1. monoclinic HfO2(010) sandwiched between TiN(001) electrodes, N atom (bonded to 4 Ti at 1.95 to 2.12 Å; 2.2 Å from the defect's centre; in the electrode's outer plane) at a Ti vacancy (in the electrode's outer plane) in a stack: LAK ΔSCF on r2SCAN geometries (remark: atoms' shifts narrowly missed their lab check; one small model of the interface; the stack has a lower, rebuilt form) N 1s binding energy shift with respect to the same atom without the defect -0.68 eV